DFT results

LaNb3O9 (C2) by DFT (r2SCAN) → spontaneous polarization 33.7 μC/cm², ferroelectric switching barrier (upper bound) 1.1 meV/atom, upper bound on the polar well depth 1.1 meV/atom, intrinsic coercive field Ec (upper bound) 1.1 MV/cm, total-energy difference E(nonpolar reference) − E(polar) 1.1 meV/atom
SrBi2Ta2O9 (Cmc21) by r²SCAN+rVV10 → spontaneous polarization 7.6 μC/cm², ferroelectric switching barrier (upper bound) 10.9 meV/atom, upper bound on the polar well depth 10.9 meV/atom, intrinsic coercive field Ec (upper bound) 25.0 MV/cm, total-energy difference E(nonpolar reference) − E(polar) 10.9 meV/atom [experimental value: spontaneous polarisation 5.8 μC/cm² (ceramic, 298 K)]
ZnBeTe2 (Cm) by r²SCAN+rVV10 → spontaneous polarization 54.5 μC/cm², ferroelectric switching barrier (upper bound) 278 meV/atom, upper bound on the polar well depth 97.2 meV/atom, intrinsic coercive field Ec (upper bound) 101 MV/cm, total-energy difference E(nonpolar reference) − E(polar) 97.2 meV/atom
Ba4Hf3TiO12 (Amm2) by DFT (r2SCAN) → spontaneous polarization 14.4 μC/cm², ferroelectric switching barrier (upper bound) 8.3 meV/atom, upper bound on the polar well depth 8.3 meV/atom, intrinsic coercive field Ec (upper bound) 10.1 MV/cm, total-energy difference E(nonpolar reference) − E(polar) 8.3 meV/atom
orthorhombic Li3FeF6 by r²SCAN+U → spontaneous polarization 0.0 μC/cm², ferroelectric switching barrier (upper bound) 13.9 meV/atom, upper bound on the polar well depth 13.9 meV/atom, total-energy difference E(nonpolar reference) − E(polar) 13.9 meV/atom
In2Te3 (Cc) by r²SCAN+rVV10 → spontaneous polarization 46.9 μC/cm², ferroelectric switching barrier (upper bound) 116 meV/atom, upper bound on the polar well depth 14.3 meV/atom, intrinsic coercive field Ec (upper bound) 45.5 MV/cm, total-energy difference E(nonpolar reference) − E(polar) 14.3 meV/atom
In12Ga4Ir2O15 (Pnn2) by DFT (r2SCAN) → spontaneous polarization 9.1 μC/cm², ferroelectric switching barrier (upper bound) 2.6 meV/atom, upper bound on the polar well depth -10.0 meV/atom, intrinsic coercive field Ec (upper bound) 4.6 MV/cm, total-energy difference E(nonpolar reference) − E(polar) 2.6 meV/atom
GaAl3N4 (Pmn21) by DFT (r2SCAN) → spontaneous polarization 135 μC/cm², ferroelectric switching barrier (upper bound) 169 meV/atom, upper bound on the polar well depth 169 meV/atom, intrinsic coercive field Ec (upper bound) 41.4 MV/cm, total-energy difference E(nonpolar reference) − E(polar) 169 meV/atom
CuGaCl4 (Pna21) by DFT (r2SCAN) → spontaneous polarization 32.4 μC/cm², ferroelectric switching barrier (upper bound) 96.5 meV/atom, upper bound on the polar well depth 96.5 meV/atom, intrinsic coercive field Ec (upper bound) 32.9 MV/cm, total-energy difference E(nonpolar reference) − E(polar) 96.5 meV/atom
BaSn2O3 (C2) by DFT (r2SCAN) → spontaneous polarization 9.1 μC/cm², ferroelectric switching barrier (upper bound) 23.1 meV/atom, upper bound on the polar well depth 23.1 meV/atom, intrinsic coercive field Ec (upper bound) 31.2 MV/cm, total-energy difference E(nonpolar reference) − E(polar) 23.1 meV/atom
BaGa2O3S (Imm2) by DFT (r2SCAN) → spontaneous polarization 70.4 μC/cm², ferroelectric switching barrier (upper bound) 209 meV/atom, upper bound on the polar well depth 209 meV/atom, intrinsic coercive field Ec (upper bound) 83.5 MV/cm, total-energy difference E(nonpolar reference) − E(polar) 209 meV/atom
K3Nb3O6(BO3)2 (P31m) by DFT (r2SCAN) → spontaneous polarization 23.8 μC/cm², ferroelectric switching barrier (upper bound) 1.8 meV/atom, upper bound on the polar well depth 1.8 meV/atom, intrinsic coercive field Ec (upper bound) 1.4 MV/cm, total-energy difference E(nonpolar reference) − E(polar) 1.8 meV/atom
BaCaGa4O8 (Imm2) by DFT (r2SCAN) → spontaneous polarization 87.1 μC/cm², ferroelectric switching barrier (upper bound) 97.2 meV/atom, upper bound on the polar well depth 97.2 meV/atom, intrinsic coercive field Ec (upper bound) 34.6 MV/cm, total-energy difference E(nonpolar reference) − E(polar) 97.2 meV/atom
rhombohedral BaTiO3 by DFT (r2SCAN) → spontaneous polarization 44.0 μC/cm², ferroelectric switching barrier (upper bound) 8.7 meV/atom, upper bound on the polar well depth 8.7 meV/atom, intrinsic coercive field Ec (upper bound) 3.8 MV/cm, total-energy difference E(nonpolar reference) − E(polar) 8.7 meV/atom [experimental value: spontaneous polarisation 33 μC/cm² (rhombohedral perovskite, sample possibly not fully detwinned)]
La2Zr2O7 (Cmc21) by DFT (r2SCAN) → spontaneous polarization 14.3 μC/cm², ferroelectric switching barrier (upper bound) 33.6 meV/atom, upper bound on the polar well depth 33.6 meV/atom, intrinsic coercive field Ec (upper bound) 39.3 MV/cm, total-energy difference E(nonpolar reference) − E(polar) 33.6 meV/atom
InGa3N4 (P3m1) by DFT (r2SCAN) → spontaneous polarization 130 μC/cm², ferroelectric switching barrier (upper bound) 258 meV/atom, upper bound on the polar well depth 258 meV/atom, intrinsic coercive field Ec (upper bound) 47.0 MV/cm, total-energy difference E(nonpolar reference) − E(polar) 258 meV/atom
Mg2TaVO6 (R3) by r²SCAN+U → spontaneous polarization 75.7 μC/cm², ferroelectric switching barrier (upper bound) 63.7 meV/atom
Ge7F16 (Cc) by r²SCAN+rVV10 → spontaneous polarization 11.6 μC/cm², ferroelectric switching barrier (upper bound) 9.3 meV/atom, upper bound on the polar well depth 4.6 meV/atom, intrinsic coercive field Ec (upper bound) 30.2 MV/cm, total-energy difference E(nonpolar reference) − E(polar) 4.6 meV/atom
CaSbF5 (Cc) by DFT (r2SCAN) → spontaneous polarization 29.8 μC/cm², ferroelectric switching barrier (upper bound) 78.9 meV/atom, upper bound on the polar well depth 18.9 meV/atom, intrinsic coercive field Ec (upper bound) 92.4 MV/cm, total-energy difference E(nonpolar reference) − E(polar) 18.9 meV/atom
KHTeOF4 (P21) by DFT (r2SCAN) → spontaneous polarization 11.0 μC/cm², ferroelectric switching barrier (upper bound) 14.0 meV/atom, upper bound on the polar well depth 14.0 meV/atom, intrinsic coercive field Ec (upper bound) 21.0 MV/cm, total-energy difference E(nonpolar reference) − E(polar) 14.0 meV/atom
C6H3KN2O4 (Cc) by r²SCAN+rVV10 → spontaneous polarization 0.6 μC/cm², ferroelectric switching barrier (upper bound) 0.0 meV/atom, upper bound on the polar well depth 0.0 meV/atom, total-energy difference E(nonpolar reference) − E(polar) 0.0 meV/atom
LiSr4Si4N8F (P4nc) by DFT (r2SCAN) → spontaneous polarization 2.9 μC/cm², ferroelectric switching barrier (upper bound) 2.4 meV/atom, upper bound on the polar well depth 2.4 meV/atom, intrinsic coercive field Ec (upper bound) 15.4 MV/cm, total-energy difference E(nonpolar reference) − E(polar) 2.4 meV/atom
ZnIn2GeO6 (R3) by DFT (r2SCAN) → spontaneous polarization 93.6 μC/cm², ferroelectric switching barrier (upper bound) 93.0 meV/atom, upper bound on the polar well depth 61.7 meV/atom, intrinsic coercive field Ec (upper bound) 46.9 MV/cm, total-energy difference E(nonpolar reference) − E(polar) 61.7 meV/atom
SrCaZnAsP (Cmc21) by DFT (r2SCAN) → spontaneous polarization 20.5 μC/cm², ferroelectric switching barrier (upper bound) 41.4 meV/atom, upper bound on the polar well depth 41.4 meV/atom, intrinsic coercive field Ec (upper bound) 20.6 MV/cm, total-energy difference E(nonpolar reference) − E(polar) 41.4 meV/atom